compound & symmetry & case & functional & remark & result \\
\hline
amorphous In-Ga-Zn-O (In:Ga:Zn = 2:1:2) & - & Ga atom (neighbours O at 1.86, 1.94, 1.95 and 2.01 Å; H at 1.71 Å; nearest metal Zn at 2.87 Å; 1.71 Å from the defect) at an O vacancy holding one H (charge -1; as H on metal; the missing O was bonded to 2 In and 1 Ga; nearest metals Ga at 1.6 Å, In at 1.6 Å, In at 2.8 Å, Ga at 3.2 Å and Zn at 3.5 Å) & LAK ΔSCF on r²SCAN geometries & not checked against measurements; a learned potential made the glass; it may ionize in a larger cell; metals trap two of the electrons, and in HSE06 such forms are almost never as stable as charge +1; without the cell's charged background, about 0.2 eV higher per unit of positive charge & Ga 2p binding energy relative to the average for gallium in the defect-free film -0.30 eV \\
3C-SiC(001)-2x1, H-covered except at the site & - & reaction SiHCl(g) → SiHCl* (addition to dangling bonds; one Si atom bonds to the bare site) at a bare Si atom, neighbouring Si site occupied by H, cell area 1.52 nm² & r²SCAN+rVV10 & not checked against measurements & energy of reaction, from isolated reactants to product -2.37 eV \\
amorphous In-Ga-Zn-O (In:Ga:Zn = 1:1:2) & - & H atom (neighbours Zn at 1.70 Å (which has 3 O), Zn at 1.75 Å (4 O); nearest O at 2.58 and 2.83 Å) at an O vacancy with one H 4.8 Å away (charge -1; as H on metal; the missing O was bonded to 1 In and 2 Zn; the metals nearest to the vacant site are In at 1.4 Å, Zn at 2.0 Å, Zn at 2.5 Å, Zn at 3.1 Å and Zn at 3.3 Å) & DFT (r2SCAN) & such values missed their lab check, which had only other elements; a learned potential made the glass; metals trap two of the electrons, and in HSE06 such forms are almost never as stable as charge +1 & ²H quadrupole coupling C_Q (eQV_zz/h) -0.036 MHz; η (EFG) 0.70 \\
adsorbed Bi monomer at a type-B step (triangular microfacet) on Ir(111) & - & - & transition-state theory on RPBE with r²SCAN+rVV10's prefactor & the same calculation in r2SCAN+rVV10 missed its lab check on barriers & jump rate per path over the step edge to the lower terrace at 25 °C 1100 s⁻¹; jump rate per path over the step edge to the lower terrace at 100 °C 75000 s⁻¹; jump rate per path over the step edge to the lower terrace at 250 °C 9.4e+06 s⁻¹; jump rate per path over the step edge to the lower terrace at 400 °C 1.4e+08 s⁻¹ \\
amorphous In-Ga-Zn-O (In:Ga:Zn = 1:3:2) & - & O atom (bonded to 1 In and 2 Ga; 3.75 Å from the defect) at interstitial H (charge +1; as a hydroxyl; nearest metals Ga at 2.4 Å, In at 2.5 Å, In at 2.5 Å, Zn at 2.7 Å and Ga at 2.9 Å) & DFT (r2SCAN) & not checked against measurements; a learned potential made the glass; without the cell's charged background, about 0.2 eV higher per unit of positive charge; with the core hole its sign may differ & initial-state O 1s core-level binding energy shift relative to the O average in the defect-free film 0.25 eV; initial-state contribution to the O 1s binding energy shift, referenced to the same atom with no defect present -0.06 eV \\
indium gallium oxide (amorphous, 1 In per 1 Ga) & - & In atom (bonded to 5 O; 3.98 Å from the defect) at an O vacancy with one H 3.7 Å away (charge -1; as H on metal; the missing O was bonded to 1 In and 2 Ga; the metals nearest to the vacant site are In at 1.5 Å, In at 2.0 Å, In at 2.4 Å, In at 3.3 Å and Ga at 3.3 Å) & LAK on r²SCAN geometries & such values missed their lab check, which had only other elements; a learned potential made the glass; it may ionize in a larger cell; metals trap two of the electrons, and in HSE06 such forms are almost never as stable as charge +1 & C_Q(¹¹⁵In) -202 MHz \\
isolated In adatom on a 1T-PtSe$_2$ monolayer & - & - & DFT (PBEsol) & the same calculation in r2SCAN+rVV10 missed its lab check on metal adatoms & E$_{ads}$ (vs. isolated atom, negative = bound) -1.892 eV \\
the gas-phase protolysis TaI5 + CH3SH → Ta(CH3S)I4 + HI & - & - & PW6B95-D3(BJ)//ωB97X-D3(BJ) & the same calculation in ωB97M-V missed its lab check on transition metals' reaction enthalpies & 298 K reaction enthalpy 9.7 kJ mol⁻¹ \\
gas-phase dissociation BMe3(SMe2) → BMe3 + Me2S & - & - & ωB97M-V//ωB97X-D3(BJ) & not checked against measurements & BDE at 0 K 0.27 eV \\
clean (110) surface of In$_{0.5}$Ga$_{0.5}$As & - & surface As atom (bonded to 2 Ga and In, and to O of the adsorbate; 0.6 Å below the adsorbate-free surface's top heavy atom) beside intact adsorbed O3, at a coverage of 0.69/nm² & HSE06 ΔSCF on r²SCAN+rVV10 geometries & its lab check passed, but had no case like this; the alloy is an ordered stand-in; its calibration, in a metal, may not carry over; at best metastable, as a reacted form is lower & As 3d5/2 core-level binding energy (CLBE, from the surface's pre-adsorption vacuum level, aligned to one measured peak) 46.81 eV \\
reaction Si2H6* → 2 SiH3* on Ru/Si-terminated CsCl-type RuSi(110) precovered with 2.1 tmm per nm² & - & 0.97 nm² cell, tmm: trimethylenemethane & harmonic transition-state theory on optB88-vdW//rev-vdW-DF2 & the same calculation in rev-vdW-DF2 missed its lab check on clean surfaces' barriers; an adsorbate has partly split; it may split as it lands & log10 k$_{fwd}$ (s⁻¹) at 200 °C 5.1; log10 k$_{fwd}$ (s⁻¹) at 300 °C 6.5; log10 k$_{fwd}$ (s⁻¹) at 400 °C 7.6 \\
bare W(110) slab & - & surface W atom (bonded to 10 W, and to F of the adsorbate; level with the adsorbate-free surface's top heavy atom; one of 3 alike) beside intact adsorbed hexafluorobutadiene, at a coverage of 0.88/nm² & r²SCAN ΔSCF on r²SCAN+rVV10 geometries & its lab check passed, but had no case like this; at best metastable, as a reacted form is lower & W 4f7/2 core-level binding energy (CLBE, Fermi-level reference, aligned to one measured peak) 31.38 eV; W 4f7/2 binding energy shift relative to the substrate peak -0.01 eV; initial-state contribution to the substrate-referenced tungsten 4f7/2 binding-energy shift 0.17 eV; W 4f7/2 core-level shift from the substrate line (final-state part only) -0.18 eV \\
Bi_4 cluster on the bare buckled-dimer Si(100) surface in its p(2×2) cell & - & unreacted with the surface & r²SCAN+rVV10 & this method missed its lab check & E(heaped or upright) − E(flat-lying) 0.73 eV \\
cubic yttrium sesquioxide & Ia-3, No. 206 & Co substituting for Y, most stable geometry for each charge state & DFT (r2SCAN) & not checked against measurements & relaxation volume at charge -1, Fermi level at the top of the valence band -6.2 Å³; relaxation volume of the defect with charge -1, electron chemical potential at the CBM -10.6 Å³ \\
Zn-doped 4H-SiC (P6₃mc, 1.3×10²¹ cm⁻³, 2.78% of Si sites substituted) & - & ordered array of neutral impurities on hexagonal (h) sites, 4 nearest-neighbor C, pure host's r2SCAN lattice, local symmetry 3m, spin-orbit coupling neglected & HSE06 on r²SCAN geometries & not checked against measurements; another form is close in energy, and other methods may prefer it; the valence band edge is ill-defined & calculated ⟨E$_{IB}$⟩ − E$_V$ of the lowest minority-spin gap impurity band 0.06 eV; calculated lower band edge of the lowest impurity band in the minority-spin channel inside the gap, above the valence-band top -0.07 eV; calculated top of the lowest impurity band in the minority-spin channel in the band gap, measured from the valence band maximum 0.52 eV; occupied fraction of the lowest minority-spin defect band inside the band gap 98 %; share on Zn of the lowest minority-spin impurity band in the gap 17 %; proportion of the lowest in-gap impurity band localised on the neighbours of Zn (minority spin) 39 % \\
bare rutile TiO2(110) & - & reaction NH3 → NH2* + H* (dissociative adsorption), 1.15 nm² cell & ωB97M-V//r²SCAN+rVV10 & r2SCAN+rVV10 missed its lab check on barriers; sensitive to the slab's thickness & activation energy with respect to the adsorbed reactant 0.83 eV; transition-state energy relative to the separated reactants -0.59 eV; E$_a$,rev 0.16 eV \\
gallium zinc oxide (amorphous, 1 Ga per 2 Zn) & - & H atom (of a hydroxyl; nearest O at 0.968 and 2.24 Å; its O has Zn at 2.05 Å (which has 3 O), Zn at 2.08 Å (5 O), Zn at 2.16 Å (5 O)) at interstitial H (charge -1; as a hydroxyl; nearest metals Zn at 2.2 Å, Zn at 2.4 Å, Zn at 2.4 Å, Zn at 2.4 Å and Zn at 2.7 Å) & DFT (r2SCAN) & such values missed their lab check, which had only other elements; a learned potential made the glass; metals trap two of the electrons, and in HSE06 such forms are almost never as stable as charge +1; includes a lasting rearrangement of the glass & ²H quadrupole coupling C_Q (eQV_zz/h) 0.302 MHz; η (EFG) 0.01 \\
indium zinc oxide (amorphous, 1 In per 1 Zn) & - & In atom (bonded to 6 O; 3.04 Å from the defect) at interstitial H (charge -1; as a hydroxyl; nearest metals Zn at 2.5 Å, Zn at 2.7 Å, In at 2.8 Å, In at 2.8 Å and In at 3.0 Å) & HSE06 on r²SCAN geometries & such values missed their lab check, which had only other elements; a learned potential made the glass; it may ionize in a larger cell; metals trap two of the electrons, and in HSE06 such forms are almost never as stable as charge +1 & C_Q(¹¹⁵In) -200 MHz \\
N at a subsurface interstitial site of the Si/Ti-terminated Ti$_5$Si$_3$(0001) surface & - & weakest-bound N at 10.4 atoms/nm² (5/cell), most stable subsurface site at depth ≤ 2.15 Å, others still adsorbed & RPBE on rescaled rev-vdW-DF2 geometries & the same calculation in rev-vdW-DF2 missed its lab check on pure metals; metastable, as a structure with one of the layer's atoms under the surface lies lower; reference state: metastable, as a structure with one of the layer's atoms under the surface lies lower & relative energy (on-surface nitrogen taken as zero) -2.91 eV \\
Ru(dmbd)(CO)3 adsorbed on Ru(10-15) precovered with 5.9 NH per nm² & - & 1.69 nm² cell, dmbd: 2,3-dimethylbutadiene & rev-vdW-DF2 & the layer rearranges into a higher form than its reference, and a lower one may exist; an adsorbed state may be short-lived; the search may have missed a lower arrangement of the layer & shortest adsorbate-surface Ru-Ru bond length 2.72 Å; shortest adsorbate-to-substrate C–Ru bond distance 2.05 Å; shortest adsorbate-to-substrate O–Ru bond distance 2.21 Å; d$_{max}$(C-C) within the adsorbate 1.52 Å; longest Ru-C bond length in the adsorbate 2.21 Å; longest C-O bond length in the adsorbate 1.24 Å \\
vapor-phase ligand metathesis of PtF$_6$ with SiH$_2$I$_2$ giving PtF$_5$I and SiH$_2$FI & - & - & PW6B95-D3(BJ)//ωB97X-D3(BJ) & not checked against measurements; DFT didn't confirm the whole path; strong spin-orbit coupling is left out & H(TS) − H(separated reactants) at 298 K for triplet step 2 of 2 -203.4 kJ mol⁻¹ \\
the gas-phase dissociative ionization e⁻ + SnCl2(NMe2)2 → SnCl2(NMe2) + NMe2⁺ (rearranged) + 2 e⁻ & - & - & r²SCAN-D4//ωB97X-D3(BJ) & not checked against measurements & thermochemical threshold at 0 K 7.71 eV \\
amorphous In-Ga oxide (In:Ga = 1:2) & - & Ga atom (neighbours O at 1.81, 1.84, 1.85 and 1.89 Å; nearest metal Ga at 2.91 Å), defect-free, quenched sample 4 & r²SCAN ΔSCF & not checked against measurements; a learned potential made the glass & Ga 2p binding energy relative to the average for gallium in the defect-free film -0.24 eV \\
bare α-Al2O3(0001) & - & reaction Al(OiPr)3* + 3 H* (on O) → Al vacancy holding 3 H + Al(OiPr)3(g) at a top Al atom (originally bonded to 3 O), 1.37 nm² cell & r²SCAN+rVV10 & not checked against measurements & E$_{des}$(etch product) 7.62 eV \\
otherwise unpassivated InN(10-10) surface & - & reaction NH3(g) + H* → NH2* + H2(g) (exchange with a surface group; the molecule's H atom bonds to the surface group's H atom, and the rest of the molecule stays on the surface) at a surface In atom, lateral cell area of 1.61 nm² & r²SCAN+rVV10 & not checked against measurements; a lower path may exist & activation energy with respect to the adsorbed reactant 1.71 eV; transition-state energy relative to the separated reactants 0.17 eV; reverse barrier from the adsorbed products 0.64 eV \\
bare Ag(111) & - & ordered monolayer of the amine C18H39N (R-NH2 → RNH2*, R = octadecyl), 3.97 molecules per nm², 2 per cell & optB88-vdW on rev-vdW-DF2 geometries & this kind of calculation missed its lab check; such changes were mostly too negative; noisy by about 0.05 eV; not every molecule is bonded to the surface & work function change upon coating -1.55 eV \\
tetragonal (P42/nmc) Hf0.5Zr0.5O2 with Ga on 12.5% of the cation sites and compensating vacancies on 3.12% of the O sites & - & clamped to the polar phase's (111) plane at 0% biaxial strain, in its own lowest orientation, one quasi-random Hf14Zr14Ga4O62 cell & DFT (PBEsol) & the same calculation in r2SCAN+rVV10 missed its lab check; the tetragonal cell is distorted, and is tetragonal only on average & energy relative to the polar orthorhombic Pca2_1 film -26.7 meV per formula unit \\
bare monoclinic HfO2(-111) & - & adsorbed product of the step SiCl4 → SiCl3* + Cl*, coverage 0.76 per nm² & r²SCAN on r²SCAN+rVV10 geometries & the product may have lower forms & ΔE$_{vac}$ relative to the adsorbate-free surface 0.19 eV \\
the transition state of the gas-phase oxidative addition Rh(hfac)(CO) + N2H4 → Rh(hfac)(NH2)2(CO) & - & singlet path; hfac: hexafluoroacetylacetonate & ωB97X-D3(BJ) & spin-contaminated & magnitude of ν$_{imag}$ 960 cm^-1; q$_{Hirshfeld}$ (first reactant fragment) -0.05 e; first-reactant net spin population, absolute value 0.42 \\
RuCp2 adsorbed on bare β-Si3N4(0001) & - & coverage 0.67 per nm², intact & r²SCAN+rVV10 & not checked against measurements; partly dissociated, with a bond stretched by over 18%; the surface is metastable, as it has a lower form & energy of adsorption, negative when adsorption is favorable -3.33 eV \\
bixbyite In2O3 & Ia-3 & Zn on In's site next to interstitial F, in its lowest form at each charge & DFT (r2SCAN) & the pair may not be bound; not checked against measurements & relaxation volume at charge -2, Fermi level at the top of the valence band 3.4 Å³; relaxation volume of the defect with charge -2, electron chemical potential at the CBM -7.4 Å³; min. slope of formation energy vs. (001) biaxial tensile strain across orientational variants of the defect, q = -2, E$_F$ = VBM -41 meV/%; (dE_f/dε_∥)_max over orientations, (001) biaxial strain, tension positive, q = -2, E$_F$ = E$_{VBM}$ -30 meV/%; lowest slope of formation energy vs. tensile strain among defect orientations, uniaxial stress along [110], charge -2, Fermi level at the valence band maximum -35 meV/%; max. dE_f/dε over orientations (uniaxial stress ∥ [110], tensile ε > 0, q = -2, E$_F$ = E$_{VBM}$) 15 meV/% \\
gas-phase dissociative electron attachment e⁻ + AsPhCl2 → AsPhCl⁻ + Cl & - & - & CCSD(T)//ωB97X-D3(BJ) & not checked against measurements & thermochemical threshold at 0 K 1.45 eV \\